* TaMnCo2Sb2 (I-42d), transition: Curie: r2SCAN linear response mean-field Curie temperature by linear response 702 K, Curie-Weiss temperature by linear response 702 K, magnon bandwidth by linear response 146 meV, spin-wave stiffness by linear response 349 meV Å²